Computed values

When the gas-phase dissociative electron attachment e⁻ + Ta(NtBu)H2 → Ta(NtBu)H + H⁻ is calculated with PBE0-D3(BJ)//ωB97X-D3(BJ) (remark: not checked against measurements; a ground state's spin is unsure; lacks the spin-orbit correction), the thermochemical reaction threshold ΔE(0 K) is 2.69 eV. We ran ωB97M-V//ωB97X-D3(BJ) on the gas-phase dissociation InMe(tBu)⁺ → InMe⁺ + tBu (remark: not checked against measurements) and found that its ΔE of dissociation at 0 K is 2.39 eV. When a free film of α-PbO2-type (Pbcn) TiO2 (bare, from bulk and surface energies alone) is calculated with one-shot HSE06 on r2SCAN+rVV10 orbitals and geometries (remark: the same calculation in r2SCAN+rVV10 missed its lab check; probably wrong, as the bulk phases come out in the wrong order), the thickness above which it is more stable than the rutile (P42/mnm) phase (at that phase's density) is 23 nm. We ran LAK on r2SCAN geometries on an O atom (bonded to 2 In and 1 Ga; to 2 In and 2 Ga without the defect; 2.25 Å from the defect) at an O vacancy (charge 0; the missing O was bonded to 1 In and 2 Ga; nearest metals Ga at 1.6 Å, Ga at 1.8 Å, In at 2.2 Å, Ga at 3.2 Å and Ga at 3.5 Å) in amorphous In-Ga oxide (In:Ga = 1:2) (remark: such values missed their lab check; a learned potential made the glass) and found that its nuclear quadrupole coupling constant C_Q of ¹⁷O is -4.87 MHz. When substitutional Gd on the C site in zinc blende carborundum (charge +3, Gd relaxed off the site, no free-carrier scattering) is calculated with PBEsol (partly with r2SCAN force constants) + T-matrix and Boltzmann transport (remark: the same calculation in r2SCAN missed its lab check on dopants that give free carriers; the defect's scattering is probably a little low; may not be converged in the phonon mesh; from a small supercell, whose images affect the defect strongly), the defect concentration nd that lowers κL by 10% at room temperature is 1.3e+18 cm⁻³ and the defect concentration nd that lowers κL by 50% at room temperature is 2e+19 cm⁻³. When W in place of one Ir atom 0.7 Å below the stepped Ir(211) surface is calculated with r2SCAN+rVV10 on rescaled rev-vdW-DF2 geometries (remark: the same calculation in rev-vdW-DF2 missed its lab check on pure metals), the reaction energy ΔE for host + W(s) → W-substituted host + Ir(s) is -0.94 eV and the segregation energy ΔE_seg referenced to a like site 4.6 Å beneath the surface (negative values favour this site) is 0.14 eV. We ran r2SCAN+rVV10//rev-vdW-DF2 on the reaction Ru(tmm)(CO)3* → Ru(CH2C(CH)CH2)(CO)3* + H* on Al-terminated RuAl(100) precovered with 1.9 tmm per nm² (1.61 nm² cell, tmm: trimethylenemethane) (remark: the same calculation in rev-vdW-DF2 missed its lab check on clean surfaces' barriers) and found that its activation energy (Ea) relative to the adsorbed reactant state is 1.20 eV and its change in apparent activation energy relative to the clean surface, both measured from the gas phase is -0.10 eV. When a Zn atom (bonded to 4 O at 1.89 to 2.10 Å) in low-density a-InGaZnO4 model with ρ = 5.53 g·cm⁻³ (defect-free, quenched sample 7) is calculated with r2SCAN (remark: such values missed their lab check; a learned potential made the glass), the ⁶⁷Zn quadrupolar coupling constant C_Q is -19.3 MHz and the η (EFG) is 0.72. When the conversion of Al(N(CH3)2)2 and TaF5 into Al(N(CH3)2)2F and TaF4 (all adsorbed) on the aluminum-terminated (110) face of Al3Ta is calculated with r2SCAN+rVV10//rev-vdW-DF2 (remark: the same calculation in rev-vdW-DF2 missed its lab check), the activation energy Ea (reference: reactants adsorbed separately) is 0.10 eV. We ran optB88-vdW//r2SCAN+rVV10 on butanethiol adsorbed on SiO2(101) (α-cristobalite, 4.9 single SiOH/nm²) (1.63 nm² cell) (remark: not checked against measurements) and found that its molecular adsorption energy (negative if bound) is -0.83 eV. We ran r2SCAN with HSE06 band edges on substitutional Rh on the Ge site in ordered Ge0.25Si0.75 (P-4m2, #115) (an ordered alloy) (remark: less sure for a partly filled d or f shell; this method missed its lab check) and found that its trap level Et − Ev (+1/0) is 0.49 eV, its trap depth Ec − Et (+1/0) is 0.43 eV, its trap level Et − Ev (0/-1) is 0.81 eV and its trap depth Ec − Et (0/-1) is 0.12 eV. We ran r2SCAN+rVV10 on Sn-substituted α-PbO2-type TiO2 (3 Sn_Ti per 8 f.u.) (one quasi-random cell, stress-free, space group P1) (remark: not checked against measurements; the α-PbO2-type cell's phonons weren't tested) and found that its shortest crystallographic axis length is 4.623 Å, its intermediate unit-cell dimension is 4.997 Å, its max(a, b, c) is 5.611 Å, its Vf.u. is 32.40 Å^3 and its largest deviation of an atom from its ideal position is 0.13 Å. When Y-substituted wurtzite Al0.67Sc0.33N (8.33% cation-site substitution) ((0001) film at -2% biaxial strain, one quasi-random Al28Sc16Y4N48 cell, uniform polarization reversal through the layered hexagonal structure) is calculated with LDA (remark: not checked against measurements), the polarization switching barrier is 276.0 meV per formula unit and the end-point energy difference of the switching path (final minus initial) at fixed dopant arrangement is 6.1 meV per formula unit. We ran ωB97X-D3(BJ) on the SiHCl3 + CH3CH(CH3)OH → SiCl3OCH(CH3)2 + H2 TS (protolysis, gas phase) (singlet path) and found that its bond-breaking Si···H distance is 1.69 Å, its bond order (Mayer) of the Si–H bond undergoing cleavage is 0.57, its bond-breaking H···O distance is 1.15 Å, its bond order (Mayer) of the H–O bond undergoing cleavage is 0.46, its length of the forming Si–O bond is 1.76 Å and its Mayer bond order of the forming Si-O bond is 0.84. We ran r2SCAN+rVV10 on a (0001) slab in vacuum with 5 cation layers cleaved from bulk wurtzite GaN (space group P6_3mc) (bare) (remark: not checked against measurements; includes the effect of the field from its faces' net charge; it may have no barrier to the lower form; only metastable) and found that its excess normal force per unit width per face along the 3.19 Å cell edge (positive in tension) is -3.21 N/m, its excess in-plane normal force per unit width per face perpendicular to the 3.19 Å cell edge (positive in tension) is -3.13 N/m and its magnitude of the excess shear force per unit length per face along the 3.19 Å cell edge is 0.07 N/m. When (0001)-oriented wurtzite Al0.67Sc0.33N between shorted (111)-oriented platinum electrodes (8 cation planes thick, ordered alloy with zigzag chains of the rarer cation, fcc Pt strained to fit the film, single domain, with 1 N added for each outermost cation at its top interface) is calculated with r2SCAN+rVV10 (remark: not checked against measurements; an interface reacted; such voltages were far off in lab checks, mostly with the wrong sign), the internal bias voltage at zero displacement field (top minus bottom electron barrier height) is 0.06 V. We ran r2SCAN on the Σ13 (431)[-111] symmetric tilt grain boundary in bcc W (remark: this method missed its lab check) and found that its GB energy is 2.544 J/m2 and its excess volume per area, ΔV/A is 0.31 Å. When Ru(CH2C(CH)CH2)(C6H6) adsorbed on Ru(0001) precovered with 12.6 O per nm² (1.59 nm² cell) is calculated with optB88-vdW//rev-vdW-DF2 (remark: the same calculation in rev-vdW-DF2 missed its lab check on clean surfaces), the formation energy relative to Ru(s), CH4(g) and H2(g) is 11.42 eV and the weakening of adsorption relative to the clean surface (positive if weaker) is 2.84 eV. We ran r2SCAN+rVV10//rev-vdW-DF2 on the reaction Ir(EtCp)(cod)* → Ir(cyclo[C(CHCH3)CHCHCHCH])(cod)* + H* on Al/Ir-terminated IrAl(110) (cod: 1,5-cyclooctadiene) (remark: this method puts whole depositions too far uphill) and found that its ΔE_rxn (species adsorbed separately) is -1.74 eV. When substitutional Be on the Ge site in zinc blende Ge0.5Si0.5 (ordered model, charge -2, no free-carrier scattering, 1e20 defects/cm³) is calculated with PBEsol (partly with r2SCAN force constants) + T-matrix and Boltzmann transport (remark: the same calculation in r2SCAN missed its lab check on dopants that give free carriers; from a small supercell, whose images affect the defect strongly; the real, disordered material conducts heat much less well), the lattice thermal conductivity (T = 300 K, boundary mean free path Λb = 20 nm) is 7.86 W/(m K), the lattice thermal conductivity (T = 300 K, boundary mean free path Λb = 100 nm) is 17.7 W/(m K) and the lattice thermal conductivity (T = 300 K, boundary mean free path Λb = 1000 nm) is 37.7 W/(m K). We ran HSE06 on monoclinic (P21/c) Hf0.5Zr0.5O2 with Ti on 3.12% of the cation sites (stress-free, one quasi-random Zr16Hf15TiO64 cell) and found that its mean static dielectric constant at fixed strain is 18.8, its minimum principal static dielectric constant (clamped, constant strain) is 15.6, its intermediate principal component of the static permittivity tensor (clamped) is 19.4 and its largest principal static dielectric constant at fixed strain is 21.5. We ran harmonic transition-state theory on rev-vdW-DF2 on the formation of adsorbed molybdenum and fluorine atoms from adsorbed MoF on silicon-terminated hexagonal MoSi2(10-11) (remark: this method missed its lab check on barriers; the saddle has no imaginary mode on a rigid slab; an earlier saddle may be higher) and found that its log10(k1/s⁻¹), forward step, T = 200 °C is 1.2, its log10(k1/s⁻¹), forward step, T = 300 °C is 3.2, its log10(k1/s⁻¹), forward step, T = 400 °C is 4.6 and its log10(k_rev/s⁻¹) at 300 °C, per site at unit coverages is 8.6. When the gas-phase dissociation GaH(NMe2) → Ga(NMe2) + H is calculated with B2GP-PLYP-D3(BJ)//ωB97X-D3(BJ) (remark: not checked against measurements), the bond cleavage energy at 0 K is 1.25 eV. When the reaction Ta-O + H2 → Ta-H + H-O of one molecule with one Ta-O bond in amorphous Ta2O5 (at one 1.92 Å bond picked for a low transition state, with the attacked Ta bonded to 5 O, and the leaving O to 2 Ta at an angle of 132° to the bond) is calculated with transition-state theory on r2SCAN+rVV10 (remark: not checked against measurements; a learned potential made the glass; reducing the cations instead may be far more favourable; the attacked bond doesn't fully break; no tunnelling or back reaction), the decadic logarithm of the kinetic prefactor in s⁻¹ with the zero-point vibrational term at 25 °C is 13.1, the decadic logarithm of the kinetic prefactor in s⁻¹ with the zero-point vibrational term at 400 °C is 12.7 and the decadic logarithm of the kinetic prefactor in s⁻¹ with the zero-point vibrational term at 900 °C is 12.5.